GGA-PBEsol run on chalcopyrite silver gallium selenide(110) slab, 6.3 Å thick film finished: electron affinity = 4.38 eV
LDA run on rhombohedral tungsten disulfide, 2D form, 5-layer (remark: doubtful) finished: electron affinity = 4.00 eV